We ran DFT (r2SCAN) on ZnGa2SeSTe2 in P1 (-2% biaxial strain in the (100) plane) and found that its lattice constant a is 5.765 Å, its lattice constant b is 5.680 Å, its lattice constant c is 6.726 Å, its density is 5.209 g/cm³, its mean distance to the nearest neighbour is 2.413 Å and its shortest distance from S to its first shell of neighbours is 2.299 Å. When NiCu2 in P-3m1 is calculated with DFT (r2SCAN), the lattice constant a is 2.494 Å, the lattice constant c is 6.138 Å, the density is 9.331 g/cm³, the mean distance to the nearest neighbour is 2.488 Å and the mean distance from Ni to its 12 nearest neighbours is 2.491 Å.